Within r²SCAN, hexagonal Fe3Ni intermetallic (space group P63/mmc) is found to have a site magnetic moment (max.) of 2.97 μ_B, a μ_0M_s of 2.32 T, an absolute DOS spin polarization at E_F of 66 % and an E(lowest non-FM order) − E(FM) of 102 meV per magnetic atom.
NbTe5 (space group Cmcm) was studied in r²SCAN+DMFT at 600 K with a fixed double counting, where its minimum of the magnetic-ion character at the VBM and at the CBM (DMFT, 0 if gapless or if the gap is set by a wide band) equals 0.00 %.
trigonal AuSr3PO2 (space group P-3) was studied in r²SCAN, where its mass density equals 5.98 g/cm^3, its ΔE vs. competing phases equals 197 meV atom⁻¹, its cohesive energy equals 4.51 eV/atom and its total density of states (TDOS) at E_F equals 0.06 per eV per atom.
Within r²SCAN, Sn2Si (space group P-3) is found to have a volume of 30 Å^3/atom.
Within r²SCAN+rVV10, LiCuTe (space group F-43m) is found to have a mass density of 5.55 g/cm^3, a ΔE vs. competing phases of 84 meV atom⁻¹ and a cohesive energy of 3.28 eV/atom.
trigonal CrTi2O7 (chromium titanium oxide) (space group P-3) was studied in r²SCAN+rVV10, where its mass density equals 3.63 g/cm^3 and its cohesive energy equals 6.01 eV/atom.
cubic MgNiBeSn intermetallic (space group F-43m) was studied in r²SCAN, where its mass density equals 6.01 g/cm^3, its cohesive energy equals 3.24 eV/atom and its total density of states (TDOS) at E_F equals 0.279 per eV per atom.
Within r²SCAN, rhombohedral Zn3Mo2N4 (zinc molybdenum nitride) (space group R3m) (no spin) is found to have a mass density of 7.47 g/cm^3, a cohesive energy of 4.23 eV/atom and a total density of states (TDOS) at E_F of 0.084 per eV per atom.
Within r²SCAN, Zn2In2NbN5 (space group P21) is found to have a theoretical bandgap of 1.4 eV.
Within r²SCAN+rVV10, orthorhombic Zn2Nb2Te5 (zinc niobium telluride) (space group Fdd2) is found to have a volume of 26 Å^3/atom.
Within r²SCAN+rVV10, monoclinic AgSbTe3 (space group C2/m) is found to have a volume of 29 Å^3/atom.
Li3Mg2Ni2RuO8 (space group Cmm2) was studied in r²SCANh, where its volume equals 9 Å^3/atom.
Sc2Ta3Ir5 (space group Pmma) was studied in r²SCAN, where its magnetization M equals 0.0 μ_B/atom.
Within r²SCAN+rVV10, B13O6S9 (space group P3) is found to have a formation energy per atom of -1.2 eV/atom.
A (20-1)-oriented surface of monoclinic HgZn2In4Se9 (mercury zinc indium selenide) (space group C2) was studied in r²SCAN+rVV10 (remark: may be polar), where its specific surface energy equals 0.6 J/m2.
Within r²SCAN+rVV10, AlSiO2(BO3) (space group Pca21) is found to have a magnetization M of 0.0 μ_B/atom.
Within r²SCAN+rVV10, NbNi3P3 (space group Pbam) is found to have a formation energy per atom of -0.7 eV/atom.
trigonal SnV2O6 (tin vanadium oxide) (space group P-31m) was studied in r²SCAN, where its mass density equals 5.62 g/cm^3, its ΔE vs. competing phases equals 52 meV atom⁻¹, its cohesive energy equals 5.62 eV/atom and its total density of states (TDOS) at E_F equals 0.05 per eV per atom.
Within GGA-PBEsol, a (10-10)-oriented surface of hexagonal Ti2Mn3Al intermetallic (space group P63/mmc) (no spin) is found to have a specific surface energy of 3.1 J/m2.
Within r²SCAN+DMFT at 600 K with a fixed double counting, paramagnetic, orthorhombic HfMnP (hafnium manganese phosphide) (space group Pnma) (double counting: fixed, bands: r2scan, kelvin: 600) is found to have a PM-state E_gap (DMFT) of 0.0 eV, a max. long-lived local moment m_z (DMFT, PM phase) of 1.50 μ_B and a largest DMFT instantaneous on-site magnetic moment (z component) of 2.34 μ_B.
rhombohedral Au4Ag12Te7Se (space group R32) was studied in r²SCAN, where its formation energy per atom equals -0.1 eV/atom.
Li3MgNi3OsO8 (space group P2) was studied in r²SCAN+U, where its formation energy per atom equals -1.8 eV/atom.
orthorhombic Nb2Fe intermetallic (space group Imma) was studied in r²SCAN, where its site magnetic moment (max.) equals 2.24 μ_B, its μ_0M_s equals 0.28 T, its absolute DOS spin polarization at E_F equals 12 % and its E(lowest non-FM order) − E(FM) equals 15 meV per magnetic atom.
cubic Sc16RhGa6Al9 intermetallic (space group Fm-3m) was studied in r²SCAN, where its mass density equals 4.10 g/cm^3, its ΔE vs. competing phases equals 72 meV atom⁻¹, its cohesive energy equals 4.28 eV/atom and its total density of states (TDOS) at E_F equals 0.35 per eV per atom.
Within r²SCAN, tetragonal Co3Ni4Cu intermetallic (space group P4/mmm) is found to have a bulk modulus B of 214 GPa.
orthorhombic silicon monotelluride (SiTe) (space group Cmc21) was studied in r²SCAN+rVV10, where its mass density equals 4.51 g/cm^3, its ΔE vs. competing phases equals 58 meV atom⁻¹ and its cohesive energy equals 3.68 eV/atom.
triclinic CaC2As2 (space group P-1) was studied in r²SCAN, where its mass density equals 3.74 g/cm^3, its ΔE vs. competing phases equals 72 meV atom⁻¹, its cohesive energy equals 5.07 eV/atom and its total density of states (TDOS) at E_F equals 0.13 per eV per atom.
hexagonal CaMn3Au2 intermetallic (space group P6/mmm) was studied in r²SCAN, where its shear modulus equals 39 GPa and its tensile modulus equals 100 GPa.
orthorhombic Ba(VO)2F8·H2O (space group Fdd2) was studied in HSE, where its formation energy per atom equals -2.7 eV/atom.
tetragonal FeAl3N4 (iron aluminum nitride) (space group P-42m) was studied in r²SCAN, by a search for non-collinear orders, where its net magnetic moment (non-collinear calculation) equals 0.24 μB per formula unit.
Within r²SCAN, a (0001)-oriented surface of hexagonal CaBe3O4 (calcium beryllium oxide) (space group P-62c) is found to have a specific surface energy of 1.0 J/m2.
Within r²SCAN+rVV10, MgZnBeS3 (space group Pmn21) is found to have a theoretical minimum direct band gap of 2.95 eV.